Calculated properties

| formula | space group | system | functional | valence band maximum below the vacuum level [eV] |
|---|---|---|---|---|
| In3AsSb2 | I-4m2 | (100) surface, 9.0 Å film | GGA-PBEsol | 4.61 |